{"formula": "monoclinic Gd12Ta3AsO28", "sg": "C2/m", "xc": "r²SCAN", "remark": "the magnetic order is undecided", "net magnetic moment μ [μ_B/atom]": 0.64}
{"formula": "orthorhombic ordered SnSe0.75S0.25", "sg": "Pmn2_1", "xc": "HSE", "net magnetic moment μ [μ_B/atom]": 0.00}